Calculated properties

[WC] YAu2Ga2 (No. 139), Zn_Ga, 1 in 10 (remark: doubtful: it includes the strain energy of another functional's geometry): ΔE_sub = 0.19 eV
[HSE06] K3TaSe2Po2 (No. 42), W_Ta, 1 in 4 (remark: doubtful: it includes the strain energy of another functional's geometry): ΔE_sub = 2.44 eV
[optB88-vdW] CaLaAgSi3 (No. 69), Ge_Si (site 1 of 2), 1 in 12 (remark: doubtful: it includes the strain energy of another functional's geometry): ΔE_sub = 0.04 eV
[r2SCAN] ζ-Cu10Sn3 (No. 176), Au_Cu (site 2 of 4), 1 in 20: ΔE_sub = 0.03 eV